We ran r²SCAN on a complex of interstitial Ni and a substitutional S atom in diamond cubic Si [Fd-3m] (spin state with total moment 0 μB for defect charge +2 and 1 μB for defect charge +1) (remark: such energies were too low in their lab check) and found that its vertical emission energy if radiative (electron capture at charge +2) is 0.55 eV, its vertical photoionization energy (electron release from charge +1) is 0.67 eV, its vertical emission energy if radiative (hole capture at charge +1) is 0.11 eV and its vertical photoionization energy (hole release from charge +2) is 0.23 eV.

We ran DD-r2SCAN on a complex of interstitial H and an Al substitutional on Hf in monoclinic HfO2 [P21/c] (μ_tot(q = -1) = 1 μB, μ_tot(q = -2) = 0 μB, q = -1 in a metastable atomic configuration) (remark: one charge is never the lowest (negative U); it has rearranged away from the named sites; such values missed their lab check) and found that its vertical emission energy if radiative (electron capture at charge -1) is 1.30 eV and its vertical photoionization energy (electron release from charge -2) is 5.06 eV.

We ran r²SCAN on a Zn substitutional on Si in β-Si3N4 (spin state with total moment 2 μB for defect charge 0 and 1 μB for defect charge -1) (remark: such energies were too low in their lab check) and found that its vertical emission energy if radiative (electron capture at charge 0) is 4.33 eV and its vertical photoionization energy (hole release from charge 0) is 0.66 eV.